As dangling bond (backed by two Ga and one In) with O in place of the As near the interface of Al2O3 on In0.5Ga0.5As(110), 0.6 Å beneath interface 1 in In0.5Ga0.5As, upper (110) In0.5Ga0.5As–Al2O3 interface by HSE06 (remark: one site in one model; this method missed its lab check) => isotropic As-75 hyperfine coupling of the atom with the most spin (charge state +1) 13.6 MHz